Computed values

Within DFT-PBEsol, the band of the O-H stretch of OH bonded to Ru (one mode per cell) at the reacting site after the step O-Ru(C5H5)(CO)2* + H2O → O-Ru(OH)(CO)2* + CpH (earlier: RuCpEt(CO)2 binds at O-H and loses Et as C2H6) on α-cristobalite SiO2(101) with a single-silanol density of 4.9 nm⁻² (cell area 1.6 nm²) (remark: not checked against measurements; the product may have lower forms) is found to have an IR intensity per cell with the field normal to the surface of 34 km/mol.